At the GGA-PBEsol level, a (11-20)-oriented surface of Ag2BiIn5Ni2 in P3m1 (4.5 Å thick layer) shows a workfunction of 4.07 eV.

At the DFT-LDA level, a (101)-oriented surface of Al2BaGe2 in I4/mmm (4.0 Å thick layer) shows a workfunction of 4.18 eV.